First-principles data

tetragonal Zr5TaAu2 (space group P-4m2) was studied in PET-OMat-S (machine-learned potential), where its heat of formation equals -0.29 eV per atom.